{"formula": "Ru2W2CN", "sg": "Imm2", "xc": "PET-OMAD-S (machine-learned potential)", "remark": "without LO-TO splitting", "highest zone-center phonon [cm-1]": 666}
{"formula": "HfO2", "sg": "Pca21", "case": "+3.6% shear strain between [100] and [010]", "experiment": "unstrained HfO2 (monoclinic, P21/c): highest zone-centre phonon = 774 cm⁻¹ (highest Raman-active mode, Raman spectroscopy)", "xc": "DFT-r2SCAN", "remark": "without LO-TO splitting", "highest zone-center phonon [cm-1]": 746}